First-principles data

Task: estimate the LAK on r2SCAN geometries result for an O atom (neighbours Ga at 1.85 Å (which has 3 O), Ga at 1.93 Å (4 O), Ga at 1.94 Å (4 O); 3.0 Å from the defect) at an O vacancy (charge +1; the missing O was bonded to 1 In and 2 Ga; nearest metals Ga at 1.8 Å, Ga at 2.0 Å, In at 2.5 Å, In at 3.2 Å and Ga at 3.7 Å) in amorphous InGaZnO4 (cooled at 3 K/ps) (remark: not checked against measurements; a learned potential made the glass; this form is never the stable one in HSE06).
Answer: A_iso(¹⁷O) -41.1 MHz, smallest-magnitude principal value of the ¹⁷O hyperfine tensor -31.2 MHz, ¹⁷O hyperfine principal value (intermediate in magnitude) -31.6 MHz and ¹⁷O hyperfine tensor eigenvalue of greatest magnitude -60.6 MHz